DFT results

AgSbTe2 (space group Cmmm), on the lattice of AuSbTe2; AM05 (remark: doubtful); average Fermi velocity: 8.111 10⁵ m/s
Sc3S4 (space group C2/m), -2.25% biaxial strain in the (010) plane; LDA; DOS near EF (about ±0.2 eV): 0.294 states/eV per atom
HfZrLiCuSn4 (space group Pmm2); PBEsol; average volume per atom: 19.6 Å^3/atom
Ga4AlN2As3 (space group R3m), +2% biaxial strain in the (0001) plane, other dimensions held; PBEsol; DOS near EF (about ±0.2 eV): 0.075 states/eV per atom; strain-induced change in total energy: 7.886 meV/atom; mean biaxial stress (tension positive): 3.782 GPa
Y5BSe4 (space group I4/m); HSE06 (remark: doubtful: it includes the strain energy of another functional's geometry); formation energy per atom: -1.76 eV/atom
Pt3RuNi4 (space group Pmm2); PBEsol; ρ_calc: 15.09 g/cc; average distance from each atom to its closest neighbor: 2.509 Å; lattice constant a: 2.651 Å; lattice constant b: 3.627 Å; c: 10.54 Å; mean Ru-site bond distance (CN = 12): 2.640 Å
Cs2Cu2Cd2Se3S (space group Cm); PBEsol; computed bandgap energy: 1.76 eV
Li2ZnBr2I2 (space group P1); HSE06; computed bandgap energy: 4.55 eV
TiCr2S6 (space group C2/m), -1.5% uniaxial strain along [010]; LDA (remark: doubtful: the run may have ended in a false, metastable or unconverged electronic or spin state); DOS near EF (about ±0.2 eV): 1.306 states/eV per atom; highest spin magnetic moment among all atomic sites: 0.000 μB
V3WCN2 (space group Imm2), -2.4% biaxial strain in the (010) plane; PET-OMAD-S (machine-learned potential); strain-induced change in total energy: 25.40 meV/atom; mean biaxial stress (tension positive): -18.52 GPa
Cu2CoAl3 (space group P4/mmm); PBEsol+SOC; computed bandgap energy: 0.00 eV
KMg4PAs2 (space group P4/mmm), at 2 GPa; LDA; computed bandgap energy: 0.99 eV